Q: What does r2SCAN+rVV10 give for ClGdO5Te2 (No. 51)?
A: The site magnetic moment (max.) is 6.92 μB, the net magnetization is 0.00 T and the magnetic energy difference ΔE = E_other − EFM (lowest-energy other order) is 0.0 meV per magnetic atom.